crystal & space group & case & theory & ΔEf [eV] \\
\hline
La₂OSeF₂ & R3̄m & neutral V_La center, 6c site (0, 0, 0.13), under La-rich conditions & DFT (r2SCAN) & 11.5 \\
lithium tetracyanoborate (LiBC₄N₄) & P4̄3m & neutral V_Li center, lithium chemical potential at its upper limit & DFT (r2SCAN) & 8.1 \\
Zr3O & R-3c & neutral O vacancy, O-rich & DFT (r2SCAN) & 6.1 \\
Ba-Zn compound BaZn₅ & Cmcm & neutral V_Ba center, barium chemical potential at its upper limit & DFT (r2SCAN) & 2.5 \\
Mn₃GeC & I4/mcm & neutral V_C center, carbon chemical potential at its upper limit & DFT (r2SCAN) & 0.7 \\
half-Heusler ScPtSb & - & neutral V_Pt center, platinum chemical potential at its upper limit & DFT (r2SCAN) & 2.4 \\
niobium sulfide (Nb₃S₄) & P6₃/m & neutral V_Nb center, niobium chemical potential at its upper limit & DFT (r2SCAN) & 2.4 \\
strontium cobalt ruthenium oxide (Sr₃CoRuO₆) & C2/c & neutral V_Sr center, Wyckoff 4e, x = 0, y = 0.11, z = 0.25, strontium-rich growth conditions & r²SCAN+U & 5.7 \\
LiZn(CO₃)(OH) & Pmn2₁ & neutral V_Li center, lithium chemical potential at its upper limit & DFT (r2SCAN) & 5.4 \\
barium ruthenium oxide (Ba₂Ru₇O₁₈) & P1̄ & neutral V_O center, Wyckoff 2i, x = 0.32, y = 0.51, z = 0.49, oxygen-rich growth & DFT (r2SCAN) & 3.1 \\
barium cobalt oxide (Ba₅Co₅O₁₄) & C2 & neutral V_Ba center, 4c site (0.17, 0.48, 0.42), under Ba-rich conditions & r²SCAN+U & 8.5 \\
barium copper fluoride (BaCuF₄) & Cmc2₁ & neutral V_Ba center, barium chemical potential at its upper limit & DFT (r2SCAN) & 10.1 \\
YBO₂Se & Cmc2₁ & neutral V_O center, under O-rich growth conditions, 4a site at x = 0, y = 0.03, z = 0.08 & DFT (r2SCAN) & 5.6 \\
calcium acid pyrophosphate (CaH₂P₂O₇) & C2/c & neutral V_H center, hydrogen chemical potential at its upper limit & DFT (r2SCAN) & 3.1 \\
B-vanadium pentoxide & - & neutral v_O center, Wyckoff site 8f, x = 0.11, y = 0.44, z = 0.98, O-rich chemical potential & DFT (r2SCAN) & 2.2 \\
brookite TiO2 & Pbca & neutral O vacancy, site 8c at 0.18 0.51 0.35, O-rich & DFT (r2SCAN) & 5.0 \\